| compound | symmetry | system | method | result | experiment |
|---|---|---|---|---|---|
| V5Si3 | I4/mcm | - | DFT-HSE06 | theoretical energy gap 0.0 eV | band gap = 0 eV (metallic, no gap) |
| Ti2NbSn | P4/mmm | - | DFT-PBEsol | N(E) within ~0.4 eV of E$_F$ 0.847 states/eV per atom | - |
| PbGeTeO$_6$ | P312, No. 149 | (11$\bar{2}$0) facet, 7.7 Å slab | DFT-HSE06 | VBM depth below vacuum 8.0 eV | - |
| Pd$_2$Si | Fm$\bar{3}$m, No. 225 | (110) facet, 12.0 Å slab | DFT-HSE06 | electron work function 4.8 eV | Pd2Si (P-62m): work function = 5.1 eV |